Simulation summary

- NbSi₂ (space group P6₂22, no. 180), chromium diffusion by exchange with a vacancy, substituting for Nb, as a complex with a vacant Nb site: optB86b-vdW on r²SCAN geometries Cr magnetic moment at the saddle point 0 μB
- Ti2AlN (space group P63/mmc), Cr migration by the interstitial mechanism: RPBE on r²SCAN geometries Cr magnetic moment in the lowest-energy configuration 2.09 μB
- HfB₂ (space group P6/mmm, no. 191), added Cr atom, occupying a B site after displacing its B atom: RPBE on r²SCAN geometries local magnetic moment on Cr 1.34 μB
- Ti (space group P6₃/mmc, no. 194), point defect Cr_Ti: r2SCAN local magnetic moment on Cr 3.17 μB, minimum Cr-Ti distance 2.84 angstrom
- Mo₂C (space group Pbcn, no. 60), chromium diffusion by exchange with a vacancy, substituting for Mo, with an Mo vacancy partner, cell setting a < c < b: PBEsol on r²SCAN geometries Cr magnetic moment in the lowest-energy configuration 0 μB
- Hf (space group P6₃/mmc, no. 194), interstitial chromium (Crᵢ) diffusion: optB86b-vdW on r²SCAN geometries Cr magnetic moment in the lowest-energy configuration 0 μB